| formula | symmetry | method | result |
|---|---|---|---|
| YCo3P2 | Pmmn | r²SCAN | NN Co–P separation 2.15 Å; NN Y–P separation 2.79 Å |
| BaPdAgSb2 | I-4m2 | r²SCAN+rVV10 | NN Ag–Sb separation 2.75 Å; NN Pd–Sb separation 2.75 Å; NN Ba–Sb separation 3.65 Å |
| MoCs₃F₆ | I4/mmm, #139 | r²SCAN+U | NN Mo–F separation 2.05 Å; NN Cs–F separation 2.86 Å |
| Sr₇GeN₆ | Pbcn, #60 | r²SCAN | NN Ge–N separation 1.91 Å; NN Sr–N separation 2.48 Å |